DFT results

formula & case & functional & remark & Hf 4f7/2 binding energy shift relative to the substrate peak [eV] & initial-state contribution to the Hf 4f7/2 core-level shift relative to the substrate peak [eV] & Hf 4f7/2 core-level shift from the substrate line (final-state part only) [eV] \\
\hline
bare monoclinic HfO2(-111) & surface Hf atom (bonded to 6 O, and to O of the adsorbate; 1.3 Å below the adsorbate-free surface's top heavy atom) beside intact adsorbed iPrOH, coverage 0.76 per nm² & r2SCAN ΔSCF on r2SCAN+rVV10 geometries & its lab check passed, but had no case like this; less sure for a transition metal in a compound & 0.06 & -0.03 & 0.09 \\